DFT results

Calculations on one Ne atom on free-standing monolayer 1H-MoS2 with a vacancy of one Mo and all its six S neighbours with r²SCAN+rVV10 (remark: r2SCAN+rVV10 missed its lab check on the few such cases measured; the empty opening is metastable) yield a saddle-point energy for passage through the sheet, referenced to the gas phase of 0.38 eV and an activation energy for permeation from the physisorbed state of 0.47 eV.

With rev-vdW-DF2 on r²SCAN+rVV10 geometries, we obtain for one HF molecule on free-standing monolayer h-BN with a 16-atom hole (four rings, fused as in pyrene) whose 10 rim atoms each carry one H (the relaxed defect's two sides differ, and one is called the upper) (remark: r2SCAN+rVV10 missed its lab check on the few such cases measured; partly strain, at r2SCAN+rVV10's lattice constant; only a gas that has settled in a well meets a barrier) a saddle-point energy for passage through the sheet, referenced to the gas phase of -0.193 eV.